| compound | case | theory | remark | result |
|---|---|---|---|---|
| the aqueous cleavage of the Si-C bond of Si(CH3)2(OH)-CH3 (a cluster model of a low-k organosilicate) by HF2⁻ | 3 further explicit waters, etchant at 1 mol/L, an alternative to the lowest path found, dissociative path | LC-ωPBE-D3(BJ)/SMD//B3LYP-D4 | this method missed its lab check; rough, as a constrained structure stands in for a saddle | effective activation Gibbs energy at 25 °C (maximum rise above the lowest preceding minimum, reactants included) 180.1 kJ/mol |
| the aqueous cleavage of the Ge-H bond of GeH(GeH3)2-H (a cluster model of germanium) by OH⁻ | no further explicit waters, etchant at 1 mol/L, direct path with no adduct | ωB97M-V/SMD//B3LYP-D4 | this method missed its lab check; rough, as its top isn't a saddle; with so few waters the separated reactants lie too high, so the etchant seems too reactive; ωB97M-V's barriers for Ge and SiGe are far above those from measured etch rates | effective activation Gibbs energy at 25 °C (maximum rise above the lowest preceding minimum, reactants included) 79.9 kJ/mol; base-10 logarithm of the per-bond Eyring rate in s⁻¹ at 25 °C and an etchant concentration of 1 mol L⁻¹ -1.2; log_10 of the per-bond second-order Eyring rate constant (M⁻¹ s⁻¹) at 25 °C in the dilute limit -1.2 |
| breaking of the Si-N bond by F⁻(aq) in silicon nitride modeled as the cluster Si(NH2)2F-NHSiH3 | 3 additional explicit water molecules, 1 M etchant, associative mechanism | DLPNO-CCSD(T)/CBS//B3LYP-D4 plus ωB97M-V/SMD solvation | this method missed its lab check; ωB97M-V's Si-N barriers are far below those from measured etch rates | effective activation Gibbs energy at 25 °C (maximum rise above the lowest preceding minimum, reactants included) 79.0 kJ/mol; base-10 logarithm of the per-bond Eyring rate in s⁻¹ at 25 °C and an etchant concentration of 1 mol L⁻¹ -1.0 |
| Si–O bond scission in aqueous Si(OSiH3)2(OH)-OSiH3, a molecular model of SiO2, by H2O with the aid of H3PO4 | 3 additional explicit water molecules, 1 M etchant, associative mechanism | PBE0-D3(BJ)/SMD//B3LYP-D4 | this method missed its lab check | effective activation Gibbs energy at 25 °C (maximum rise above the lowest preceding minimum, reactants included) 67.0 kJ/mol; base-10 logarithm of the per-bond Eyring rate in s⁻¹ at 25 °C and an etchant concentration of 1 mol L⁻¹ 1.1 |
| aqueous SiF3-OSi(OH)3 + H2SO4 reaction (Si–O cleavage, SiO2 cluster model) | associative mechanism, 3 additional explicit waters, preformed etchant complex at 1 mol/L | PBE0-D3(BJ)/SMD//B3LYP-D4 | this method missed its lab check | effective activation Gibbs energy at 25 °C (maximum rise above the lowest preceding minimum, reactants included) 64.1 kJ/mol; log10 of the per-bond transition state theory rate in s⁻¹ at 25 °C with 1 M preformed etchant complex 1.6 |
| the aqueous cleavage of the Si-O bond of Si(OH)3-OGe(OH)3 (a cluster model of SiGe's oxide) by water | 3 further explicit waters, in pure water, an alternative to the lowest path found, associative path | PBE0-D3(BJ)/SMD//B3LYP-D4 | this method missed its lab check | effective activation Gibbs energy at 25 °C (maximum rise above the lowest preceding minimum, reactants included) 77.0 kJ/mol |
| solution-phase oxidation by HO2⁻ of the Si–Ge linkage in SiH2(OH)–GeH3 (a cluster mimicking SiGe, with water as solvent) | multistep oxidation in 1 M etchant with 3 extra explicit solvent waters | ωB97M-V/C-PCM//B3LYP-D4 | this method missed its lab check; ωB97M-V's barriers for Ge and SiGe are far above those from measured etch rates | effective activation Gibbs energy at 25 °C (maximum rise above the lowest preceding minimum, reactants included) 31.1 kJ/mol; base-10 logarithm of the per-bond Eyring rate in s⁻¹ at 25 °C and an etchant concentration of 1 mol L⁻¹ 7.3 |
| aqueous Si(OSiH3)F2-OSiH3 + HF reaction (Si–O cleavage, SiO2 cluster model) | 1 further explicit water, etchant at 1 mol/L, associative path | ωB97M-V/SMD//B3LYP-D4 | this method missed its lab check | effective activation Gibbs energy at 25 °C (maximum rise above the lowest preceding minimum, reactants included) 49.6 kJ/mol; base-10 logarithm of the per-bond Eyring rate in s⁻¹ at 25 °C and an etchant concentration of 1 mol L⁻¹ 4.1; log_10 of the per-bond second-order Eyring rate constant (M⁻¹ s⁻¹) at 25 °C in the dilute limit 4.1 |
| acid hydrolysis of the Si–N bond in SiH3-NHSiH3 (a cluster model of H-rich nitride or polysilazane) by H3O⁺ in aqueous solution | 3 additional explicit water molecules, 1 M etchant, associative mechanism | LC-ωPBE-D3(BJ)/SMD//B3LYP-D4 | this method missed its lab check; rough, as its top isn't a saddle; ωB97M-V's Si-N barriers are far below those from measured etch rates | effective activation Gibbs energy at 25 °C (maximum rise above the lowest preceding minimum, reactants included) 38.0 kJ/mol; base-10 logarithm of the per-bond Eyring rate in s⁻¹ at 25 °C and an etchant concentration of 1 mol L⁻¹ 6.1 |
| the aqueous cleavage of the Si-N bond of Si(NH2)3-NHSi(NH2)3 (a cluster model of silicon nitride) by OH⁻ | 3 further explicit waters, etchant at 1 mol/L, associative path | PBE0-D3(BJ)/SMD//B3LYP-D4 | this method missed its lab check; ωB97M-V's Si-N barriers are far below those from measured etch rates | effective activation Gibbs energy at 25 °C (maximum rise above the lowest preceding minimum, reactants included) 71.7 kJ/mol; base-10 logarithm of the per-bond Eyring rate in s⁻¹ at 25 °C and an etchant concentration of 1 mol L⁻¹ 0.2 |
| the aqueous cleavage of the Si-O bond of Si(OH)2F-OSi(OH)3 (a cluster model of SiO2) by water (helped by ethylenediamine) | 3 further explicit waters, etchant at 1 mol/L, associative path | PBE0-D3(BJ)/SMD//B3LYP-D4 | this method missed its lab check | effective activation Gibbs energy at 25 °C (maximum rise above the lowest preceding minimum, reactants included) 53.5 kJ/mol; base-10 logarithm of the per-bond Eyring rate in s⁻¹ at 25 °C and an etchant concentration of 1 mol L⁻¹ 3.4 |
| oxidation of the Si-Si bond in the silicon cluster model SiH2(SiH3)-SiH3 by H2O2 in aqueous solution | 3 further explicit waters, etchant at 1 mol/L, a second alternative to the lowest path found, one-step oxidation | DLPNO-CCSD(T)/CBS//B3LYP-D4 plus ωB97M-V/SMD solvation | this method missed its lab check | effective activation Gibbs energy at 25 °C (maximum rise above the lowest preceding minimum, reactants included) 143.4 kJ/mol |
| H3O⁺-mediated Si–C bond hydrolysis in Si(OH)2F–CH3 (low-k SiCOH cluster model) in aqueous solution | explicit solvation by 3 further H2O, 1 mol dm⁻³ etchant, direct mechanism involving no adduct, as an alternative to the lowest route found | DLPNO-CCSD(T)/CBS//B3LYP-D4 plus ωB97M-V/SMD solvation | this method missed its lab check; probably too high, as the hydronium must stay beside the bond | effective activation Gibbs energy at 25 °C (maximum rise above the lowest preceding minimum, reactants included) 204.7 kJ/mol |
| aqueous cleavage of the Si-O bond of Si(OH)2(O⁻)-OSiH3 (a cluster model of SiO2 in an alkali) by acid hydrolysis with H3O⁺ | 3 additional explicit water molecules, 1 M etchant, associative mechanism | r2SCAN-D4/SMD//B3LYP-D4 | this method missed its lab check | effective activation Gibbs energy at 25 °C (maximum rise above the lowest preceding minimum, reactants included) 66.6 kJ/mol; base-10 logarithm of the per-bond Eyring rate in s⁻¹ at 25 °C and an etchant concentration of 1 mol L⁻¹ 1.1 |
| aqueous oxidation of the Si-H bond of Si-H on the dimer of a nine-atom cage cut from Si(100) and capped with H (a cluster model of silicon) by peracetic acid | oxidation by a one-step mechanism, 1 mol dm⁻³ etchant, 3 explicit water molecules added | ωB97M-V/SMD//B3LYP-D4 | this method missed its lab check; B3LYP-D4 and ωB97M-V disagree, so the saddle may be misplaced; probably too high, as this functional overestimates saddles with a long O-O bond | effective activation Gibbs energy at 25 °C (maximum rise above the lowest preceding minimum, reactants included) 140.2 kJ/mol; base-10 logarithm of the per-bond Eyring rate in s⁻¹ at 25 °C and an etchant concentration of 1 mol L⁻¹ -11.8; log_10 of the per-bond second-order Eyring rate constant (M⁻¹ s⁻¹) at 25 °C in the dilute limit -11.8 |
| the aqueous oxidation of the Si-Si bond of Si(OSiH3)(SiH3)(OH)-SiH3 (a cluster model of silicon with oxygen) by peracetic acid | 3 further explicit waters, etchant at 1 mol/L, an alternative to the lowest path found, one-step oxidation | ωB97M-V/SMD//B3LYP-D4 | this method missed its lab check | effective activation Gibbs energy at 25 °C (maximum rise above the lowest preceding minimum, reactants included) 84.7 kJ/mol |
| the aqueous cleavage of the Ta-O bond of TaO(OH)2-OTaO(OH)2 (a cluster model of Ta2O5) by HF | 3 further explicit waters, etchant at 1 mol/L, a path on which the metal first binds the new group | r2SCAN-D4/SMD//B3LYP-D4 | this method missed its lab check; the metal has fewer neighbors than in many solids, so may react far more easily than its film; the metal may hold too few waters; ωB97M-V's barriers on metals are below measured ones; forms with a further bridge, which can be much lower, were left out | effective activation Gibbs energy at 25 °C (maximum rise above the lowest preceding minimum, reactants included) 92.4 kJ/mol; base-10 logarithm of the per-bond Eyring rate in s⁻¹ at 25 °C and an etchant concentration of 1 mol L⁻¹ -3.4 |
| the aqueous cleavage of the Si-O bond of Si(OSi(OH)3)F2-OSi(OH)3 (a cluster model of SiO2) by H3PO4 | 3 further explicit waters, etchant at 1 mol/L, an alternative to the lowest path found, associative path | LC-ωPBE-D3(BJ)/SMD//B3LYP-D4 | this method missed its lab check | effective activation Gibbs energy at 25 °C (maximum rise above the lowest preceding minimum, reactants included) 49.9 kJ/mol |
| aqueous Si(OH)2F-OSiH3 + H2SO4 reaction (Si–O cleavage, SiO2 cluster model) | associative mechanism, 3 additional explicit waters, preformed etchant complex at 1 mol/L | ωB97M-V/C-PCM//B3LYP-D4 | this method missed its lab check | effective activation Gibbs energy at 25 °C (maximum rise above the lowest preceding minimum, reactants included) 76.1 kJ/mol; log10 of the per-bond transition state theory rate in s⁻¹ at 25 °C with 1 M preformed etchant complex -0.5 |
| reaction of the F⁻ anion with Si(OH)3–OSi(OH)3 (model compound for SiO2) that cleaves the Si–O linkage in water | no further explicit waters, etchant at 1 mol/L, associative path | ωB97M-V/SMD//B3LYP-D4 | this method missed its lab check; with so few waters the separated reactants lie too high, so the etchant seems too reactive | effective activation Gibbs energy at 25 °C (maximum rise above the lowest preceding minimum, reactants included) 39.7 kJ/mol; base-10 logarithm of the per-bond Eyring rate in s⁻¹ at 25 °C and an etchant concentration of 1 mol L⁻¹ 5.8 |
| aqueous Si(OH)F2-OSi(OH)3 + HF reaction (Si–O cleavage, SiO2 cluster model) | 1 M etchant, 3 more waters treated explicitly, associative channel, distinct from the lowest-lying path found | r2SCAN-D4/SMD//B3LYP-D4 | this method missed its lab check | effective activation Gibbs energy at 25 °C (maximum rise above the lowest preceding minimum, reactants included) 30.2 kJ/mol |
| breaking of the Si-O bond in a cluster model of SiO2, Si(OH)F2-OSiH3, on reaction with OH⁻ in the aqueous phase | 3 additional explicit water molecules, 1 M etchant, associative mechanism | ωB97M-V/C-PCM//B3LYP-D4 | this method missed its lab check | effective activation Gibbs energy at 25 °C (maximum rise above the lowest preceding minimum, reactants included) 56.4 kJ/mol; base-10 logarithm of the per-bond Eyring rate in s⁻¹ at 25 °C and an etchant concentration of 1 mol L⁻¹ 2.9 |
| aqueous cleavage of the Ge-O bond of Ge(OH)3-OSiH3 (a cluster model of SiGe's oxide) by H2O2 (keeping its O-O bond) | 3 additional explicit water molecules, 1 M etchant, associative mechanism | r2SCAN-D4/SMD//B3LYP-D4 | this method missed its lab check | effective activation Gibbs energy at 25 °C (maximum rise above the lowest preceding minimum, reactants included) 53.9 kJ/mol; base-10 logarithm of the per-bond Eyring rate in s⁻¹ at 25 °C and an etchant concentration of 1 mol L⁻¹ 3.4 |
| H3PO4-promoted Si–N hydrolysis of the silicon nitride model cluster SiF3-NH2 in water | 1 M etchant, 3 more waters treated explicitly, associative channel, distinct from the lowest-lying path found | r2SCAN-D4/SMD//B3LYP-D4 | this method missed its lab check; ωB97M-V's Si-N barriers are far below those from measured etch rates | effective activation Gibbs energy at 25 °C (maximum rise above the lowest preceding minimum, reactants included) 61.9 kJ/mol |